Relaxed structures from a DFT study of RuCl4 adsorbed on Al-terminated RuAl(100) precovered with 6.5 CH3 per nm²

They can include metastable forms and reference structures, such as a clean host or a free molecule. Learned potentials proposed many of the starting structures, and made any amorphous part.

A slab (Al48C7Cl4H21Ru37), relaxed in rev-vdW-DF2 with the first 48 atoms held:
117
Lattice="10.7907 0 0 -4.1503 9.9606 0 0 0 25" pbc="T T F"
Al 0 0 6
Al 4.15 0.83 6
Al 8.3 1.66 6
Al 1.66 2.49 6
Al 5.81 3.32 6
Al -0.83 4.15 6
Al 3.32 4.98 6
Al 7.471 5.81 6
Al 0.83 6.64 6
Al 4.98 7.471 6
Al -1.66 8.3 6
Al 2.49 9.131 6
Ru 2.075 0.415 7.496
Ru 6.225 1.245 7.496
Ru -0.415 2.075 7.496
Ru 3.735 2.905 7.496
Ru 7.886 3.735 7.496
Ru 1.245 4.565 7.496
Ru 5.395 5.395 7.496
Ru -1.245 6.225 7.496
Ru 2.905 7.056 7.496
Ru 7.055 7.886 7.496
Ru 0.415 8.716 7.496
Ru 4.565 9.546 7.496
Al 0 0 8.993
Al 4.15 0.83 8.993
Al 8.3 1.66 8.993
Al 1.66 2.49 8.993
Al 5.81 3.32 8.993
Al -0.83 4.15 8.993
Al 3.32 4.98 8.993
Al 7.471 5.81 8.993
Al 0.83 6.64 8.993
Al 4.98 7.471 8.993
Al -1.66 8.3 8.993
Al 2.49 9.131 8.993
Ru 2.075 0.415 10.489
Ru 6.225 1.245 10.489
Ru -0.415 2.075 10.489
Ru 3.735 2.905 10.489
Ru 7.886 3.735 10.489
Ru 1.245 4.565 10.489
Ru 5.395 5.395 10.489
Ru -1.245 6.225 10.489
Ru 2.905 7.056 10.489
Ru 7.055 7.886 10.489
Ru 0.415 8.716 10.489
Ru 4.565 9.546 10.489
Al 0.004 0.023 11.987
Al 4.146 0.832 12.009
Al 8.305 1.665 11.992
Al 1.669 2.482 11.998
Al 5.804 3.276 11.979
Al -0.84 4.16 12.005
Al 3.297 4.981 11.991
Al 7.477 5.804 11.973
Al 0.827 6.627 11.996
Al 4.972 7.47 11.963
Al -1.628 8.332 11.975
Al 2.492 9.132 11.986
Ru 5.399 5.335 13.442
Ru 7.09 7.895 13.435
Ru 2.071 0.422 13.541
Ru 6.266 1.225 13.522
Ru -0.427 2.102 13.511
Ru 3.747 2.943 13.535
Ru 7.843 3.739 13.497
Ru 1.234 4.56 13.521
Ru -1.265 6.247 13.489
Ru 2.886 7.058 13.5
Ru 0.457 8.688 13.523
Ru 4.552 9.563 13.503
Al 5.011 7.444 14.712
Al 4.177 0.832 14.874
Al 1.648 2.508 14.927
Al -1.624 8.302 14.9
Al 6.607 9.94 14.915
Al -0.909 4.208 15.018
Al 3.343 5.017 15.046
Al 7.408 5.841 14.987
Al 8.333 1.68 15.072
Al 5.825 3.254 15.079
Al 0.832 6.595 15.068
Al 2.504 9.119 15.087
Ru 1.874 0.293 16.697
C 6.759 6.269 16.834
H 5.788 6.802 16.838
C -1.428 4.564 16.914
C 8.682 1.688 17.038
C 3.731 5.275 16.981
C 0.991 6.219 17.028
Cl 4.055 0.932 17.101
C 5.929 3.043 17.068
H 8.363 4.165 17.085
H -1.467 5.636 17.117
C 2.512 9.075 17.079
Cl 6.372 9.365 17.134
H 9.739 1.909 17.208
Cl 1.35 2.58 17.164
H 4.763 5.014 17.182
H 1.133 5.145 17.183
Cl -1.408 8.155 17.155
H 6.229 2.017 17.292
H 3.61 6.327 17.273
H 7.449 6.936 17.349
H 6.703 0.122 17.504
H 8.479 0.709 17.468
H 4.961 3.213 17.541
H 6.609 5.393 17.468
H 1.854 6.726 17.453
H 3.372 8.514 17.484
H 1.592 8.616 17.454
H 8.107 2.42 17.596
H 6.662 3.69 17.557
H -0.752 4.101 17.643
H 3.098 4.666 17.639
H 0.127 6.512 17.623

A slab (Al48C7Cl4H21Ru37), relaxed in rev-vdW-DF2 with the first 48 atoms held:
117
Lattice="10.7907 0 0 -4.1503 9.9606 0 0 0 25" pbc="T T F"
Al 0 0 6
Al 4.15 0.83 6
Al 8.3 1.66 6
Al 1.66 2.49 6
Al 5.81 3.32 6
Al -0.83 4.15 6
Al 3.32 4.98 6
Al 7.471 5.81 6
Al 0.83 6.64 6
Al 4.98 7.471 6
Al -1.66 8.3 6
Al 2.49 9.131 6
Ru 2.075 0.415 7.496
Ru 6.225 1.245 7.496
Ru -0.415 2.075 7.496
Ru 3.735 2.905 7.496
Ru 7.886 3.735 7.496
Ru 1.245 4.565 7.496
Ru 5.395 5.395 7.496
Ru -1.245 6.225 7.496
Ru 2.905 7.056 7.496
Ru 7.055 7.886 7.496
Ru 0.415 8.716 7.496
Ru 4.565 9.546 7.496
Al 0 0 8.993
Al 4.15 0.83 8.993
Al 8.3 1.66 8.993
Al 1.66 2.49 8.993
Al 5.81 3.32 8.993
Al -0.83 4.15 8.993
Al 3.32 4.98 8.993
Al 7.471 5.81 8.993
Al 0.83 6.64 8.993
Al 4.98 7.471 8.993
Al -1.66 8.3 8.993
Al 2.49 9.131 8.993
Ru 2.075 0.415 10.489
Ru 6.225 1.245 10.489
Ru -0.415 2.075 10.489
Ru 3.735 2.905 10.489
Ru 7.886 3.735 10.489
Ru 1.245 4.565 10.489
Ru 5.395 5.395 10.489
Ru -1.245 6.225 10.489
Ru 2.905 7.056 10.489
Ru 7.055 7.886 10.489
Ru 0.415 8.716 10.489
Ru 4.565 9.546 10.489
Al 0.027 0.022 11.98
Al 4.14 0.84 11.997
Al 8.298 1.696 11.991
Al 1.666 2.484 12.007
Al 5.819 3.294 11.997
Al -0.83 4.155 12.006
Al 3.301 4.962 11.981
Al 7.464 5.798 11.985
Al 0.805 6.628 11.992
Al 4.976 7.467 11.954
Al -1.644 8.311 11.984
Al 2.499 9.13 11.981
Ru 2.082 0.409 13.543
Ru 6.255 1.218 13.509
Ru -0.426 2.094 13.523
Ru 3.748 2.925 13.535
Ru 7.877 3.768 13.53
Ru 1.244 4.59 13.53
Ru 5.362 5.343 13.473
Ru -1.273 6.214 13.52
Ru 2.881 7.034 13.464
Ru 7.069 7.879 13.451
Ru 0.446 8.71 13.487
Ru 4.584 9.596 13.454
Al 4.975 7.474 14.69
Al 4.179 0.816 14.889
Al 1.653 2.505 14.908
Al -1.654 8.258 14.914
Al 6.629 9.941 14.913
Al 7.387 5.816 15.036
Al 2.558 9.106 15.002
Al 8.304 1.722 15.057
Al 5.823 3.259 15.065
Al -0.831 4.186 15.079
Al 3.301 4.989 15.087
Al 0.821 6.673 15.052
Ru 1.928 0.11 16.701
H 5.681 5.46 16.943
C 6.631 5.994 16.88
C 3.206 8.951 16.878
C 8.475 1.963 17.03
C 5.753 2.973 17.038
C -0.675 4.485 17.044
C 0.965 7.127 16.988
H 4.08 9.584 16.991
Cl 4.202 0.492 17.108
Cl 1.62 2.417 17.144
C 3.307 5.123 17.081
H 6.435 7.056 17.088
H 3.533 7.92 17.078
H 0.757 8.188 17.116
Cl -1.861 7.832 17.168
Cl 6.338 9.56 17.165
H 9.522 1.853 17.321
H 6.173 1.99 17.253
H 8.156 2.978 17.273
H 0.343 4.807 17.269
H 4.716 2.938 17.375
H -1.361 5.275 17.382
H 3.69 6.09 17.433
H 1.955 6.937 17.384
H 2.293 5.007 17.478
H 7.884 1.28 17.644
H -0.857 3.598 17.646
H 6.298 3.705 17.639
H 3.918 4.361 17.562
H 0.249 6.587 17.604
H 7.274 5.628 17.696
H 2.488 9.223 17.664

A slab (Al48C7Cl4H21Ru37), relaxed in rev-vdW-DF2 with the first 48 atoms held:
117
Lattice="10.7907 0 0 -4.1503 9.9606 0 0 0 25" pbc="T T F"
Al 0 0 6
Al 4.15 0.83 6
Al 8.3 1.66 6
Al 1.66 2.49 6
Al 5.81 3.32 6
Al -0.83 4.15 6
Al 3.32 4.98 6
Al 7.471 5.81 6
Al 0.83 6.64 6
Al 4.98 7.471 6
Al -1.66 8.3 6
Al 2.49 9.131 6
Ru 2.075 0.415 7.496
Ru 6.225 1.245 7.496
Ru -0.415 2.075 7.496
Ru 3.735 2.905 7.496
Ru 7.886 3.735 7.496
Ru 1.245 4.565 7.496
Ru 5.395 5.395 7.496
Ru -1.245 6.225 7.496
Ru 2.905 7.056 7.496
Ru 7.055 7.886 7.496
Ru 0.415 8.716 7.496
Ru 4.565 9.546 7.496
Al 0 0 8.993
Al 4.15 0.83 8.993
Al 8.3 1.66 8.993
Al 1.66 2.49 8.993
Al 5.81 3.32 8.993
Al -0.83 4.15 8.993
Al 3.32 4.98 8.993
Al 7.471 5.81 8.993
Al 0.83 6.64 8.993
Al 4.98 7.471 8.993
Al -1.66 8.3 8.993
Al 2.49 9.131 8.993
Ru 2.075 0.415 10.489
Ru 6.225 1.245 10.489
Ru -0.415 2.075 10.489
Ru 3.735 2.905 10.489
Ru 7.886 3.735 10.489
Ru 1.245 4.565 10.489
Ru 5.395 5.395 10.489
Ru -1.245 6.225 10.489
Ru 2.905 7.056 10.489
Ru 7.055 7.886 10.489
Ru 0.415 8.716 10.489
Ru 4.565 9.546 10.489
Al 0.006 0.033 11.966
Al 4.144 0.836 12.007
Al 8.302 1.661 11.957
Al 1.674 2.491 12
Al 5.784 3.336 12.02
Al -0.831 4.157 11.984
Al 3.343 4.982 12.035
Al 7.446 5.783 11.967
Al 0.86 6.636 11.969
Al 4.96 7.435 11.978
Al -1.635 8.338 11.959
Al 2.481 9.114 11.987
Ru -1.195 6.263 13.436
Ru 7.073 7.912 13.394
Ru 2.062 0.415 13.533
Ru 6.265 1.219 13.503
Ru -0.432 2.103 13.489
Ru 7.878 3.681 13.476
Ru 1.218 4.579 13.526
Ru 2.881 7.048 13.528
Ru 0.43 8.688 13.515
Ru 4.546 9.588 13.457
Ru 3.731 2.911 13.555
Ru 5.406 5.386 13.72
Al 7.591 5.816 14.684
Al 4.965 7.57 14.727
Al 4.173 0.798 14.873
Al 1.621 2.5 14.9
Al -1.674 8.279 14.9
Al 6.584 9.948 14.875
Al -0.878 4.199 15.005
Al 8.35 1.663 15.07
Al 5.825 3.18 15.055
Al 3.221 4.958 15.093
Al 0.839 6.646 15.078
Al 2.507 9.124 15.061
C 5.863 5.954 16.025
H 6.886 6.044 16.498
H 5.456 6.875 16.527
H 5.402 5.147 16.59
Ru -2.486 9.957 16.719
C -1.377 4.606 16.898
C 8.731 1.799 17.027
C 5.867 2.95 17.044
C 2.641 9.19 17.05
Cl 3.938 0.501 17.094
Cl 1.404 2.347 17.132
H 8.346 4.401 17.065
C 3.25 4.987 17.096
H -1.208 5.66 17.097
C 0.901 6.717 17.068
Cl 6.095 9.232 17.117
H 9.801 1.978 17.164
Cl -2.1 7.712 17.151
H 6.317 1.977 17.257
H 6.89 0.253 17.413
H 1.923 6.917 17.375
H 3.507 8.622 17.43
H 8.201 2.621 17.5
H 4.856 2.895 17.455
H 3.903 4.233 17.536
H 2.25 4.782 17.482
H 3.555 5.961 17.509
H 0.275 7.526 17.454
H 1.748 8.786 17.52
H 8.492 0.892 17.575
H 6.432 3.694 17.626
H 0.595 5.788 17.554
H -0.818 4.034 17.651

A slab (Al48C7Cl4H21Ru37, net moment 0.7 μB), relaxed in rev-vdW-DF2 with the first 48 atoms held:
117
Lattice="10.7907 0 0 -4.1503 9.9606 0 0 0 25" pbc="T T F"
Al 0 0 6
Al 4.15 0.83 6
Al 8.3 1.66 6
Al 1.66 2.49 6
Al 5.81 3.32 6
Al -0.83 4.15 6
Al 3.32 4.98 6
Al 7.471 5.81 6
Al 0.83 6.64 6
Al 4.98 7.471 6
Al -1.66 8.3 6
Al 2.49 9.131 6
Ru 2.075 0.415 7.496
Ru 6.225 1.245 7.496
Ru -0.415 2.075 7.496
Ru 3.735 2.905 7.496
Ru 7.886 3.735 7.496
Ru 1.245 4.565 7.496
Ru 5.395 5.395 7.496
Ru -1.245 6.225 7.496
Ru 2.905 7.056 7.496
Ru 7.055 7.886 7.496
Ru 0.415 8.716 7.496
Ru 4.565 9.546 7.496
Al 0 0 8.993
Al 4.15 0.83 8.993
Al 8.3 1.66 8.993
Al 1.66 2.49 8.993
Al 5.81 3.32 8.993
Al -0.83 4.15 8.993
Al 3.32 4.98 8.993
Al 7.471 5.81 8.993
Al 0.83 6.64 8.993
Al 4.98 7.471 8.993
Al -1.66 8.3 8.993
Al 2.49 9.131 8.993
Ru 2.075 0.415 10.489
Ru 6.225 1.245 10.489
Ru -0.415 2.075 10.489
Ru 3.735 2.905 10.489
Ru 7.886 3.735 10.489
Ru 1.245 4.565 10.489
Ru 5.395 5.395 10.489
Ru -1.245 6.225 10.489
Ru 2.905 7.056 10.489
Ru 7.055 7.886 10.489
Ru 0.415 8.716 10.489
Ru 4.565 9.546 10.489
Al 4.142 0.778 11.993
Al 8.304 1.658 12.014
Al 1.648 2.47 11.974
Al 5.813 3.318 11.958
Al -0.862 4.141 11.994
Al 3.321 4.98 11.973
Al 7.515 5.838 11.993
Al 0.815 6.65 11.973
Al 4.994 7.49 11.974
Al -1.663 8.302 12.034
Al 2.486 9.164 11.994
Al -4.144 9.956 12.015
Ru 3.743 2.847 13.437
Ru 1.196 4.555 13.446
Ru 5.452 5.41 13.437
Ru 2.896 7.105 13.446
Ru 2.072 0.423 13.548
Ru 6.195 1.264 13.497
Ru -0.411 2.071 13.527
Ru 7.857 3.756 13.497
Ru -1.215 6.214 13.55
Ru 7.047 7.886 13.549
Ru 0.437 8.692 13.549
Ru 4.571 9.543 13.527
Al 3.32 4.981 14.731
Al 1.703 2.541 14.908
Al 5.735 3.371 14.896
Al 0.886 6.603 14.932
Al 4.95 7.412 14.908
Al 8.275 1.677 14.99
Al 10.785 0.004 15.089
Al 4.157 0.786 15.074
Al -0.858 4.112 15.074
Al 7.513 5.82 15.075
Al -1.662 8.302 15.069
Al 2.515 9.171 15.075
C 7.704 2.058 16.845
H 6.689 1.676 16.945
H 7.662 3.142 16.943
C -0.772 3.799 17.048
C 2.839 9.213 17.048
C 10.659 0.095 17.074
C 4.266 0.697 17.066
Cl 2.059 3.013 17.141
Cl 5.144 3.764 17.121
Ru 3.224 5.044 17.073
C 7.634 5.751 17.067
Cl 4.65 6.902 17.14
C -1.731 8.342 17.052
H -0.525 2.749 17.238
Cl 1.25 6.363 17.189
H 3.903 9.394 17.236
H 9.788 0.681 17.383
H -2.129 5.94 17.387
H -2.663 7.919 17.415
H -1.696 9.363 17.423
H 0.341 9.637 17.384
H 0.755 0.568 17.52
H 3.316 0.994 17.517
H 5.021 1.364 17.485
H 0.006 4.414 17.498
H 7.311 4.797 17.487
H 6.992 6.511 17.518
H -0.902 7.783 17.511
H 2.574 8.258 17.5
H 6.41 9.06 17.528
H 6.429 0.017 17.578
H 9.098 4.019 17.577
H 8.284 1.674 17.692

A slab (Al48C7Cl4H21Ru37), relaxed in rev-vdW-DF2 with the first 48 atoms held:
117
Lattice="10.7907 0 0 -4.1503 9.9606 0 0 0 25" pbc="T T F"
Al 0 0 6
Al 4.15 0.83 6
Al 8.3 1.66 6
Al 1.66 2.49 6
Al 5.81 3.32 6
Al -0.83 4.15 6
Al 3.32 4.98 6
Al 7.471 5.81 6
Al 0.83 6.64 6
Al 4.98 7.471 6
Al -1.66 8.3 6
Al 2.49 9.131 6
Ru 2.075 0.415 7.496
Ru 6.225 1.245 7.496
Ru -0.415 2.075 7.496
Ru 3.735 2.905 7.496
Ru 7.886 3.735 7.496
Ru 1.245 4.565 7.496
Ru 5.395 5.395 7.496
Ru -1.245 6.225 7.496
Ru 2.905 7.056 7.496
Ru 7.055 7.886 7.496
Ru 0.415 8.716 7.496
Ru 4.565 9.546 7.496
Al 0 0 8.993
Al 4.15 0.83 8.993
Al 8.3 1.66 8.993
Al 1.66 2.49 8.993
Al 5.81 3.32 8.993
Al -0.83 4.15 8.993
Al 3.32 4.98 8.993
Al 7.471 5.81 8.993
Al 0.83 6.64 8.993
Al 4.98 7.471 8.993
Al -1.66 8.3 8.993
Al 2.49 9.131 8.993
Ru 2.075 0.415 10.489
Ru 6.225 1.245 10.489
Ru -0.415 2.075 10.489
Ru 3.735 2.905 10.489
Ru 7.886 3.735 10.489
Ru 1.245 4.565 10.489
Ru 5.395 5.395 10.489
Ru -1.245 6.225 10.489
Ru 2.905 7.056 10.489
Ru 7.055 7.886 10.489
Ru 0.415 8.716 10.489
Ru 4.565 9.546 10.489
Al 0.002 0.019 11.987
Al 4.144 0.829 12.003
Al 8.301 1.672 12.01
Al 1.662 2.479 11.994
Al 5.811 3.284 11.982
Al -0.843 4.159 12.008
Al 3.31 4.982 11.993
Al 7.486 5.806 11.977
Al 0.813 6.616 11.99
Al 4.978 7.472 11.96
Al -1.639 8.319 11.982
Al 2.499 9.144 11.97
Ru 2.07 0.416 13.539
Ru 6.234 1.22 13.52
Ru -0.421 2.117 13.523
Ru 3.741 2.932 13.509
Ru 7.844 3.749 13.523
Ru 1.245 4.546 13.52
Ru 5.424 5.35 13.45
Ru -1.259 6.231 13.511
Ru 2.863 7.07 13.47
Ru 7.086 7.882 13.463
Ru 0.466 8.69 13.49
Ru 4.544 9.556 13.503
Al 4.976 7.446 14.697
Al 10.764 0.002 14.849
Al 4.133 0.831 14.918
Al -1.596 8.308 14.895
Al 1.675 2.494 14.954
Al 5.811 3.264 15.048
Al 3.361 5.037 15.011
Al 8.324 1.663 15.062
Al -0.905 4.187 15.055
Al 7.431 5.858 15.054
Al 0.827 6.574 15.061
Al 2.491 9.129 15.081
Ru 2.502 0.567 16.812
C 3.892 5.496 16.88
C 8.61 1.491 17.03
C 5.676 2.981 17.003
C -1.359 4.38 16.991
H 4.943 5.256 17.026
C 1.047 6.164 17.009
C 7.026 6.308 16.967
Cl -3.88 9.681 17.03
H 1.313 5.112 17.135
H 3.773 6.58 17.052
H 6.151 6.975 17.054
Cl -1.042 8.29 17.074
C 2.389 9.134 17.065
H 5.879 1.925 17.212
Cl 1.693 2.771 17.185
H 8.459 3.919 17.19
H 8.621 0.434 17.309
H 9.588 1.911 17.289
H -1.436 5.433 17.269
H 4.66 3.177 17.362
H 7.854 6.857 17.425
H 1.458 8.676 17.41
H 6.549 0.193 17.463
H 1.841 6.763 17.454
H 3.229 8.6 17.541
H 7.855 1.992 17.644
H 6.372 3.574 17.612
H 6.829 5.43 17.593
H 0.147 6.327 17.601
H -0.619 3.91 17.65
H 3.325 4.982 17.666
Cl 3.814 0.922 18.606

A slab (Al48C7Cl4H21Ru37), relaxed in rev-vdW-DF2 with the first 48 atoms held:
117
Lattice="10.7907 0 0 -4.1503 9.9606 0 0 0 30" pbc="T T F"
Al 0 0 6
Al 4.15 0.83 6
Al 8.3 1.66 6
Al 1.66 2.49 6
Al 5.81 3.32 6
Al -0.83 4.15 6
Al 3.32 4.98 6
Al 7.471 5.81 6
Al 0.83 6.64 6
Al 4.98 7.471 6
Al -1.66 8.3 6
Al 2.49 9.131 6
Ru 2.075 0.415 7.496
Ru 6.225 1.245 7.496
Ru -0.415 2.075 7.496
Ru 3.735 2.905 7.496
Ru 7.886 3.735 7.496
Ru 1.245 4.565 7.496
Ru 5.395 5.395 7.496
Ru -1.245 6.225 7.496
Ru 2.905 7.056 7.496
Ru 7.055 7.886 7.496
Ru 0.415 8.716 7.496
Ru 4.565 9.546 7.496
Al 0 0 8.993
Al 4.15 0.83 8.993
Al 8.3 1.66 8.993
Al 1.66 2.49 8.993
Al 5.81 3.32 8.993
Al -0.83 4.15 8.993
Al 3.32 4.98 8.993
Al 7.471 5.81 8.993
Al 0.83 6.64 8.993
Al 4.98 7.471 8.993
Al -1.66 8.3 8.993
Al 2.49 9.131 8.993
Ru 2.075 0.415 10.489
Ru 6.225 1.245 10.489
Ru -0.415 2.075 10.489
Ru 3.735 2.905 10.489
Ru 7.886 3.735 10.489
Ru 1.245 4.565 10.489
Ru 5.395 5.395 10.489
Ru -1.245 6.225 10.489
Ru 2.905 7.056 10.489
Ru 7.055 7.886 10.489
Ru 0.415 8.716 10.489
Ru 4.565 9.546 10.489
Al -0.003 0.021 11.972
Al 4.168 0.821 11.969
Al 8.32 1.655 11.994
Al 1.651 2.498 12.002
Al 5.813 3.332 11.989
Al -0.851 4.162 12.005
Al 3.3 4.974 11.973
Al 7.494 5.793 11.984
Al 0.844 6.624 11.991
Al 4.985 7.465 11.982
Al -1.671 8.294 11.988
Al 2.472 9.145 11.969
Ru 2.085 0.423 13.488
Ru 6.259 1.306 13.526
Ru 3.737 2.894 13.497
Ru 5.395 5.4 13.495
Ru -1.187 6.253 13.545
Ru 2.919 7.069 13.49
Ru 7.047 7.883 13.496
Ru 0.375 8.663 13.518
Ru 4.56 9.524 13.488
Ru -0.418 2.136 13.559
Ru 7.882 3.67 13.557
Ru 1.186 4.544 13.555
Al -0.002 0.022 14.731
Al 4.179 0.81 14.743
Al 3.296 4.976 14.728
Al 7.499 5.793 14.731
Al 2.461 9.151 14.732
Al 8.329 1.588 15.098
Al 1.683 2.477 15.09
Al 5.778 3.366 15.092
Al -0.885 4.189 15.125
Al 0.899 6.639 15.098
Al 4.992 7.458 15.065
Al -1.708 8.317 15.066
C -1.866 8.484 17.042
C 8.268 1.181 17.058
C 1.842 2.366 17.077
C 5.6 3.499 17.077
C -1.037 4.33 17.108
C 1.196 6.815 17.068
C 5.065 7.38 17.052
H 7.731 0.231 17.24
H 1.723 7.76 17.301
H -2.724 9.12 17.322
H 2.643 1.671 17.383
H 4.74 4.13 17.362
H -1.613 5.229 17.389
H 5.943 6.809 17.399
H 9.278 1.049 17.486
H 2.08 3.345 17.529
H 9.239 3.465 17.547
H 6.492 3.95 17.545
H 1.83 6.001 17.461
H 4.177 6.89 17.486
H -2.021 7.507 17.529
H 5.136 8.378 17.514
H -0.971 8.934 17.501
H 0.913 2.014 17.557
H 5.445 2.516 17.553
H -0.059 4.414 17.602
H 7.759 1.951 17.655
H 0.268 6.812 17.657
Cl 6.617 9.747 19.828
Cl 7.544 6.222 19.858
Cl -0.722 8.756 20.579
Ru -2.852 8.215 20.706
Cl -3.359 8.102 22.835

A slab (Al48C7H21Ru36), relaxed in rev-vdW-DF2 with the first 48 atoms held:
112
Lattice="10.7907 0 0 -4.1503 9.9606 0 0 0 25" pbc="T T F"
Al 0 0 6
Al 4.15 0.83 6
Al 8.3 1.66 6
Al 1.66 2.49 6
Al 5.81 3.32 6
Al -0.83 4.15 6
Al 3.32 4.98 6
Al 7.471 5.81 6
Al 0.83 6.64 6
Al 4.98 7.471 6
Al -1.66 8.3 6
Al 2.49 9.131 6
Ru 2.075 0.415 7.496
Ru 6.225 1.245 7.496
Ru -0.415 2.075 7.496
Ru 3.735 2.905 7.496
Ru 7.886 3.735 7.496
Ru 1.245 4.565 7.496
Ru 5.395 5.395 7.496
Ru -1.245 6.225 7.496
Ru 2.905 7.056 7.496
Ru 7.055 7.886 7.496
Ru 0.415 8.716 7.496
Ru 4.565 9.546 7.496
Al 0 0 8.993
Al 4.15 0.83 8.993
Al 8.3 1.66 8.993
Al 1.66 2.49 8.993
Al 5.81 3.32 8.993
Al -0.83 4.15 8.993
Al 3.32 4.98 8.993
Al 7.471 5.81 8.993
Al 0.83 6.64 8.993
Al 4.98 7.471 8.993
Al -1.66 8.3 8.993
Al 2.49 9.131 8.993
Ru 2.075 0.415 10.489
Ru 6.225 1.245 10.489
Ru -0.415 2.075 10.489
Ru 3.735 2.905 10.489
Ru 7.886 3.735 10.489
Ru 1.245 4.565 10.489
Ru 5.395 5.395 10.489
Ru -1.245 6.225 10.489
Ru 2.905 7.056 10.489
Ru 7.055 7.886 10.489
Ru 0.415 8.716 10.489
Ru 4.565 9.546 10.489
Al -0.001 -0.001 11.955
Al 4.164 0.846 11.974
Al 8.306 1.681 11.987
Al 1.683 2.513 11.972
Al 5.831 3.319 11.997
Al -0.84 4.159 11.994
Al 3.315 4.995 12.012
Al 7.461 5.788 12.013
Al 0.819 6.637 11.994
Al 4.963 7.433 11.977
Al -1.657 8.289 11.963
Al 2.476 9.125 11.984
Ru 2.074 0.419 13.502
Ru 6.29 1.262 13.522
Ru -0.413 2.103 13.467
Ru 3.779 2.95 13.533
Ru 1.224 4.611 13.541
Ru -1.26 6.182 13.528
Ru 7.047 7.873 13.489
Ru 0.435 8.71 13.489
Ru 4.526 9.536 13.46
Ru 7.891 3.727 13.587
Ru 5.399 5.336 13.558
Ru 2.849 7.056 13.562
Al 10.759 0.003 14.723
Al 4.185 0.841 14.73
Al 1.67 2.526 14.738
Al 4.952 7.445 14.733
Al -1.643 8.278 14.732
Al 8.405 1.605 15.045
Al 5.861 3.28 15.122
Al -0.843 4.143 15.087
Al 3.298 4.997 15.102
Al 7.449 5.837 15.085
Al 0.771 6.669 15.091
Al 2.454 9.158 15.059
C 9.137 0.987 16.859
H 4.933 9.847 16.927
H 10.196 1.296 16.956
C 7.308 6.277 17.041
C 2.27 9.522 17.02
C 5.925 3.122 17.113
C -0.965 4.023 17.08
C 3.159 4.832 17.086
C 0.6 6.903 17.071
H 6.701 0.594 17.251
H 6.322 6.729 17.26
H -2.724 7.027 17.332
H -0.168 7.662 17.312
H 1.215 9.403 17.312
H 9.021 3.349 17.393
H 3.453 3.823 17.41
H 2.126 4.996 17.417
H 5.214 2.365 17.486
H 6.926 2.821 17.46
H -0.031 3.668 17.549
H -1.205 5.002 17.506
H 1.539 7.242 17.521
H 5.683 4.07 17.61
H 3.796 5.546 17.637
H 0.313 5.983 17.585
H 7.425 5.419 17.717
H 2.863 8.864 17.675
H 8.643 1.362 17.77
